Calculated properties

r2SCAN+rVV10 run on amorphous SiO2 with 4.1 OH per nm², band of the bend of OH bonded to Si (mixed with the antisymmetric N-C stretch of CH3 bonded to N; the highest in wavenumber of 3 such; one mode per cell) at the reacting site after the step O-H* + SiMe2(NMe2)2 → O-SiMe(NMe2)2* + CH4, 1.5 nm² cell (remark: one small patch, and a learned potential made the glass; the product may have lower forms) finished: relative contribution of the named vibration to the band = 54 %
rev-vdW-DF2 run on pristine Ir(111), ordered monolayer of the thiol C18H38S (R-SH → RS* + ½ H2, R = octadecyl), 4.49 molecules per nm², 2 per cell finished: number of gauche defects in the chains = 0 per cell, average number of bonds anchoring the adsorbate to the surface = 3 per molecule, average S(molecule)–Ir(surface) bond distance = 2.55 angstrom
DFT-r2SCAN run on hcp Ru(0001) / 3.5 Si atoms nm⁻² / hcp Ru(0001), listed from the bottom up, close-packed rows parallel (remark: an idealized interface) finished: net areal charge of the Si from Bader (QTAIM) partitioning = 1.2 e/nm²
ωB97X-D3(BJ) run on gaseous CoFCl⁻, triplet, anion of: chlorofluorocobalt finished: q_Hirshfeld(Co) = -0.10 e, q_Hirshfeld(F) = -0.44 e, q_Hirshfeld(Cl) = -0.46 e, Hirshfeld spin population on the Co atom = 1.92, Hirshfeld spin population on the F atom = 0.04, Hirshfeld spin population on the Cl atom = 0.04
B3LYP-D4/C-PCM run on the second transition state in the aqueous cleavage of the Si-O bond of SiF3-OSi(OH)3 (a cluster model of SiO2) by H2SO4, 3 further explicit waters, etchant at 1 mol/L, its parts already together, associative path; at this point: Si-O forms finished: Si-O bond distance (bond to the leaving group) = 1.664 angstrom, imag. freq. (abs. value) = 40 cm⁻¹, silicon–oxygen separation along the forming bond = 2.617 angstrom, angle of the bond being formed to the leaving-group bond = 81 deg
LAK + Boltzmann transport with a constant relaxation time run on HfPtGa in P-62c, No. 190, r2SCAN structure (remark: the same calculation in r2SCAN missed its lab check on Hall coefficients for a constant mean free path; a component's sign depends on the scattering that is assumed; so anisotropic that a polycrystal's value can lie far from the mean) finished: weak-field ordinary Hall coefficient at 295 K with the magnetic field along the a axis = -4.07 ×10⁻¹⁰ m³/C, ordinary weak-field Hall coefficient at 295 K with the field along the c axis (negative for electron-like carriers) = 6.47 ×10⁻¹⁰ m³/C, ordinary ⟨R_H⟩ (295 K, B → 0, orientation average) = -0.556 ×10⁻¹⁰ m³/C
r2SCAN+rVV10 run on tetragonal (P42/nmc) phase of ZrO2 doped with Bi on 6.25% of cation sites, with 1.56% of the O sites vacant for charge compensation, stress-free, one quasi-random Zr30Bi2O63 cell finished: average Bader charge of Bi = 1.98 e, average Bader charge of Zr = 2.69 e, average Bader charge of O = -1.35 e
DFT-r2SCAN run on low-density amorphous InGaZnO4 (5.24 g/cm³), H atom (neighbours In at 1.84 Å (which has 4 O), In at 1.87 Å (4 O); nearest O at 2.40 and 2.58 Å) at interstitial H (charge -1; as H on metal; nearest metals In at 1.8 Å, In at 1.9 Å, Zn at 2.8 Å, Zn at 3.0 Å and Zn at 3.3 Å) (remark: such values missed their lab check, which had only other elements; a learned potential made the glass; usually not the lowest form at this charge; includes a lasting rearrangement of the glass) finished: C_Q(²H) = 0.057 MHz, quadrupolar asymmetry parameter η_Q = 0.45